Formula	Space group	Method	DD-r2SCANH minimum direct gap minus fundamental gap [eV]
tungsten trioxide (WO3)	P6mm	DD-r2SCANH with spin-orbit coupling	0.46